r2SCAN predicts that AlTlCl2F4 [C2/m] has a formation energy of -2.36 eV atom⁻¹.

HSE06 predicts that Ba4AsBr5 [Immm] has a formation energy of -2.22 eV atom⁻¹.

LDA gives BiRbTe2 [R-3m] a formation energy of -0.60 eV atom⁻¹.

r2SCAN predicts that TiV4O8 [C2/m] (remark: not the ground state) has a formation energy of -2.75 eV atom⁻¹.

r2SCAN predicts that AgBS2 [I-42d] has a formation energy of -0.34 eV atom⁻¹.

vdW-DF3-opt1 predicts that Al2Ga3InN6 [C222] (remark: doubtful: it includes the strain energy of another functional's geometry) has a formation energy of -0.83 eV atom⁻¹.

r2SCAN gives Ca3SbBr2Cl [P4/mmm] a formation energy of -2.07 eV atom⁻¹.

LDA predicts that Ga3CuSr2 [P-6m2] (remark: doubtful: it relaxed to a cell whose proportions differ from the given one's by over 8%) has a formation energy of -0.39 eV atom⁻¹.

PET-OMAD-S (machine-learned potential) gives CdAg2SiSe4 [I-42m] a formation energy of -0.32 eV atom⁻¹.

r2SCAN predicts that InGaSSe [R3m] (remark: doubtful: it includes the strain energy of another functional's geometry) has a formation energy of -0.48 eV atom⁻¹.

WC predicts that InAu2Sb [R-3m] has a formation energy of -0.08 eV atom⁻¹.

r2SCAN predicts that AlMg2NaS4 [I-42m] has a formation energy of -1.53 eV atom⁻¹.

HSE06 gives AlB2P3 [P3m1] a formation energy of -0.30 eV atom⁻¹.

r2SCAN gives MoPtZn [P4mm] a formation energy of -0.22 eV atom⁻¹.

LDA gives Hf2SiAs3 [P-4m2] (remark: doubtful: it includes the strain energy of another functional's geometry) a formation energy of -0.81 eV atom⁻¹.

HSE06 predicts that ordered W0.25Mo0.75C [P-6m2] (remark: doubtful: it includes the strain energy of another functional's geometry) has a formation energy of -0.19 eV atom⁻¹.

optPBE-vdW predicts that Rb2NaZnF6 [Fm-3m] has a formation energy of -2.60 eV atom⁻¹.

BEEF-vdW gives YPt2Si2 [I4/mmm] a formation energy of -0.98 eV atom⁻¹.

HSE06 predicts that AgAuPtY [I-4m2] has a formation energy of -0.71 eV atom⁻¹.

r2SCAN predicts that Ga3NiHf2 [R-3m] has a formation energy of -0.52 eV atom⁻¹.

optB88-vdW gives PbMn2BaGe [Cmcm] (remark: not the ground state; doubtful: it includes the strain energy of another functional's geometry) a formation energy of -0.08 eV atom⁻¹.

r²SCAN+D3(BJ)-ATM predicts that Zn2La4SrBaO10 [I422] has a formation energy of -3.10 eV atom⁻¹.

LDA gives SnYLaSe [R3m] a formation energy of -1.36 eV atom⁻¹.

HSE06 gives Ac4N2S3 [C2/m] a formation energy of -1.98 eV atom⁻¹.

vdW-DF2 gives Sc3HfZr2Ru6 [Immm] a formation energy of -0.76 eV atom⁻¹.

MACE-MPA-0+D3(BJ) (machine-learned potential) gives LaAcCs2TeS3 [Pm] a formation energy of -1.78 eV atom⁻¹.

BEEF-vdW gives vanadium diphosphide (VP2) [C2/m] a formation energy of -0.59 eV atom⁻¹.

PBEsol predicts that Au2Cu2Mo [P-3m1] has a formation energy of 0.16 eV atom⁻¹.

PBEsol gives Al2Au3Sc [P4/mmm] a formation energy of -0.55 eV atom⁻¹.

HSE06 gives ZnIrCu2 [P4/mmm] a formation energy of -0.10 eV atom⁻¹.

HSE06 predicts that ZnPt2Mg3Si2 [P3m1] has a formation energy of -0.66 eV atom⁻¹.

PBEsol gives Sr2LaCu [P4mm] a formation energy of 0.05 eV atom⁻¹.